DFT results

We ran TASK on N3≡Ga• + NH2 near the polar-face SiO2/Al0.25Ga0.75N interface (0.6 Å into the Al0.25Ga0.75N from interface 1, the metal face, (0001), of Al0.25Ga0.75N against SiO2) (remark: one site in one model; one charge is only metastable; a lower structure may be missing; the passivant also bonds to other atoms; its depth differs with its charge; the same calculation in HSE06 missed its lab check) and found that its transition level above valence band of Al0.25Ga0.75N (+1/0) is -0.06 eV.

We ran HISS on an N dangling bond (backed by two Ga and one Al) with Se in place of the N near the interface of Si3N4 on the polar faces of Al0.25Ga0.75N (1.1 Å into the Al0.25Ga0.75N from interface 2, the N face, (000-1), of Al0.25Ga0.75N against Si3N4) (remark: one site in one model; a metastable level in HSE06; includes a wider rearrangement of the stack; the carrier is trapped on other atoms nearby; the same calculation in HSE06 missed its lab check) and found that its transition level above valence band of Al0.25Ga0.75N (0/-2) is 4.59 eV.